Simulation summary

In the lab, unstrained MnPS3 (monoclinic, C2/m) shows a band gap of 3.0 eV.
Q: What does rev-vdW-DF2 give for monoclinic manganese thiophosphate (No. 12) (ε_biax = -3% in the (001) plane)?
A: The calculated band gap is 0.80 eV.